Calculated properties

WFe4Ir (space group F-43m) by r²SCAN => cell volume per atom 12.4 Å^3/atom